When the gas-phase dissociative ionization e⁻ + GaMe2 → GaMe + CH3⁺ + 2 e⁻ is calculated with r2SCAN-D4//ωB97X-D3(BJ) (remark: not checked against measurements), the thermodynamic threshold (T = 0 K) is 11.57 eV.
When a free-standing ZrO2 slab (parent phase: polar orthorhombic Pca21, orientation: (001), cation layers: 4) (polar axis: c, in-plane lattice: relaxed, areas: as cut, surfaces: bare, face labels: by as-cut polarization) is calculated with PBEsol on r2SCAN+rVV10 geometries (remark: not checked against measurements; the film left that phase as it relaxed, and what it became depends on the search), the surface excess energy per unit area relative to the parent crystal, averaged over both sides is 0.829 J m-2, the total energy relative to the bulk m-phase (P21/c) is 397.6 meV per cation and the vacuum level offset ΔE_vac (positive polar face minus negative polar face) is 0.00 eV.
We ran r2SCAN with semicore states on a Zn atom (bonded to 4 O at 1.94 to 2.06 Å) in amorphous multicomponent oxide with In, Ga and Zn cations in a mole ratio of 4:2:3 (defect-free, melt-quenched sample 6) (remark: such values missed their lab check; a learned potential made the glass) and found that its ⁶⁷Zn quadrupolar coupling constant C_Q is -21.3 MHz.
When Li on Zn's site next to N on O's site in InGaZnO4 [P2/m] (Ga and Zn ordered in rows, charge +3, spin 1/2, on the O site with 2 Ga and 2 Zn at a mean 1.99 Å, about C1 symmetry, nucleus: O with 1 N at 1.32 Å and 2 In at 2.22 to 2.46 Å, 1.32 Å from the atom with the most spin) is calculated with r2SCAN on HSE06 geometries, the e²qQ/h for ¹⁷O is -10.9 MHz and the atomic spin population (Voronoi partitioning) is 0.192 electrons.
When gaseous SnMe3(NC4H8) (name: trimethyl(pyrrolidino)tin) is calculated with ωB97M-V//ωB97X-D3(BJ), the N 2p component of the MO emptied upon vertical ionization is 71 %, the H 1s component of the MO emptied upon vertical ionization is 15 %, the C 2p component of the MO emptied upon vertical ionization is 9 % and the rms radius of the hole orbital for vertical ionization is 1.6 angstrom.
We ran r2SCAN+rVV10 on one Ne atom on free-standing monolayer 1H-MoS2 with one Mo vacancy (in its well within the opening) and found that its distance from the midplane of the sheet is 0.00 angstrom, its off-center distance from the middle of the defect, parallel to the surface is 0.00 angstrom, its net atomic charge of Ne from Bader analysis is -0.10 e, its shortest guest–sheet Ne–S distance is 2.66 angstrom, its hole enlargement (displacement away from the guest in the sheet plane, averaged over the nearest atoms) is 0.13 angstrom and its maximum displacement d_max of any atom in the sheet is 0.20 angstrom.
We ran DFT (r2SCAN) on interstitial H near the pseudomorphic Al0.25Ga0.75N/GaN(0001) interface (0.1 Å into the Al0.25Ga0.75N from interface 2, the N face, (000-1), of GaN against Al0.25Ga0.75N, bonded to 1 Ga + 1 N at charge +1, bonded to 1 Al + 2 Ga at charge -1) (remark: one site in one model; shallow levels aren't counted) and found that its equilibrium charge state with EF = E_VBM of GaN is 1 e and its most stable defect charge when the Fermi energy is at the bottom of the GaN conduction band is -1 e.
We ran PBEsol ΔSCF on r2SCAN+rVV10 geometries on a C atom (in a molecule with no bond to the surface; bonded to H, 2 C and Ru; C-C 1.42 Å, C-Ru 2.22 Å; one of 6 alike) of intact adsorbed (benzene)(1,3-cyclohexadiene)ruthenium on OH-terminated amorphous SiO2 (4.1 OH nm⁻²) (adsorbate coverage of 0.69 per nm²) (remark: not checked against measurements; one small patch, and a learned potential made the glass; the surface is metastable, as it has a lower form) and found that its core-level C 1s binding-energy shift (relative to C bonded to H, 2 C and Ru in gaseous Ru(C6H6)(chd), 1.42, 1.42 and 2.21 Å from its heavy neighbours) is -0.12 eV.